Computed values

With r2SCAN+rVV10 on rescaled r2SCAN geometries, we obtain for I at a vacancy trap on the Al sublattice of OsAl in Pm-3m (I coordinated by 8 Os and 6 Al) (remark: not checked against measurements; the lowest interstitial has a host atom off its site, which may take a high barrier to reach; the small cell strains the interstitial, raising its energy; the lone vacancy reconstructs, with one Os atom moved from its own site to a site of Al) a vacancy trapping energy of interstitial iodine neglecting zero-point energy (positive when trapping is favorable) of 8.94 eV and a trapping energy of interstitial iodine at the vacancy (positive if trapping is favourable, including r2SCAN zero-point energy) of 8.94 eV.